Simulation summary

tetragonal intermetallic Fe3Pt12Cu [No. 123] / r2SCAN / avg. Bader vol. (Fe) 9.5 Å³ / avg. Bader vol. (Pt) 16.3 Å³ / avg. Bader vol. (Cu) 10.1 Å³
tetragonal intermetallic Zr2CrIn [No. 123] / r2SCAN / avg. Bader vol. (Zr) 17.2 Å³ / avg. Bader vol. (Cr) 19.1 Å³ / avg. Bader vol. (In) 26.0 Å³
trigonal rubidium magnesium chromium chloride RbMgCrCl6 [No. 149] / r2SCAN+U+rVV10 / avg. Bader vol. (Rb) 28.3 Å³ / avg. Bader vol. (Mg) 5.4 Å³ / avg. Bader vol. (Cr) 9.1 Å³ / avg. Bader vol. (Cl) 30.8 Å³
orthorhombic intermetallic SrAuInGa2 [No. 44] / r2SCAN / avg. Bader vol. (Sr) 19.6 Å³ / avg. Bader vol. (Au) 28.8 Å³ / avg. Bader vol. (In) 23.0 Å³ / avg. Bader vol. (Ga) 21.3 Å³
rhombohedral intermetallic AgAu8Ga6 [No. 148] / r2SCAN / avg. Bader vol. (Ag) 17.8 Å³ / avg. Bader vol. (Au) 22.1 Å³ / avg. Bader vol. (Ga) 14.4 Å³
rhombohedral barium calcium vanadium oxide BaCa2V2O8 [No. 148] / r2SCAN / avg. Bader vol. (Ba) 22.6 Å³ / avg. Bader vol. (Ca) 11.9 Å³ / avg. Bader vol. (V) 7.3 Å³ / avg. Bader vol. (O) 14.5 Å³
Ta3Co4B7 [Cmcm] / r2SCAN / avg. Bader vol. (Ta) 11.3 Å³ / avg. Bader vol. (Co) 9.8 Å³ / avg. Bader vol. (B) 7.8 Å³
VCrRhPt [I-4m2] / r2SCAN / avg. Bader vol. (V) 9.7 Å³ / avg. Bader vol. (Cr) 10.3 Å³ / avg. Bader vol. (Rh) 16.5 Å³ / avg. Bader vol. (Pt) 19.1 Å³
orthorhombic calcium yttrium selenide CaY2Se3 [No. 71] / r2SCAN / avg. Bader vol. (Ca) 13.4 Å³ / avg. Bader vol. (Y) 16.4 Å³ / avg. Bader vol. (Se) 33.4 Å³
tetragonal intermetallic Sc2CuZn [No. 123] / r2SCAN / avg. Bader vol. (Sc) 11.9 Å³ / avg. Bader vol. (Cu) 23.1 Å³ / avg. Bader vol. (Zn) 24.0 Å³
C3H2AgN3O2 [P21/c] / r2SCAN+rVV10 / avg. Bader vol. (Ag) 17.6 Å³ / avg. Bader vol. (C) 7.0 Å³ / avg. Bader vol. (O) 12.6 Å³ / avg. Bader vol. (N) 16.7 Å³ / avg. Bader vol. (H) 2.9 Å³
orthorhombic sodium silver calcium bromide NaAgCaBr4 [No. 74] / r2SCAN+rVV10 / avg. Bader vol. (Na) 9.2 Å³ / avg. Bader vol. (Ag) 25.1 Å³ / avg. Bader vol. (Ca) 13.8 Å³ / avg. Bader vol. (Br) 39.9 Å³